1. Ga5Cu3Nd2 (space group P-4m2, tetragonal), (112)-oriented surface: the study of adsorption in HSE06+D4 (starting from r2SCAN's structures) HSE06-D4 E_ad of S -2.072 eV